Computed values

At the rev-vdW-DF2 on r²SCAN+rVV10 geometries level, an V adatom on suspended graphene with a double vacancy in which 4 of the edge carbons are substituted by N (remark: not checked against measurements; leaving the opening costs more) shows a penetration barrier through the sheet from the landing site of 0.19 eV. According to rev-vdW-DF2 on r²SCAN+rVV10 geometries, one Y atom on free-standing nanoporous graphene with a H-terminated one-ring pore (6 C atoms removed, 6 rim atoms each bonded to one H) (remark: not checked against measurements) has a penetration barrier through the sheet from the landing site of 1.14 eV.